{"formula": "MnCl(CO)3⁺ + CO + 2e⁻ channel in electron ionization of gas-phase MnCl(CO)4", "xc": "PBE0-D3(BJ)//ωB97X-D3(BJ)", "remark": "not checked against measurements", "thermodynamic threshold (T = 0 K) [eV]": 8.24}
{"formula": "InH2⁺ + H2O + 2e⁻ channel in electron ionization of gas-phase InH2(OH2)", "xc": "r2SCAN-D4//ωB97X-D3(BJ)", "remark": "not checked against measurements", "thermodynamic threshold (T = 0 K) [eV]": 7.18}
{"formula": "dissociative electron attachment to gas-phase WClBr3 yielding Cl⁻ and WBr3", "xc": "CCSD(T)//ωB97X-D3(BJ)", "remark": "not checked against measurements", "thermodynamic threshold (T = 0 K) [eV]": 0.27}
{"formula": "the gas-phase dissociative electron attachment e⁻ + TiCpH → TiH⁻ + Cp", "xc": "CCSD(T)//ωB97X-D3(BJ)", "remark": "not checked against measurements", "thermodynamic threshold (T = 0 K) [eV]": 3.86}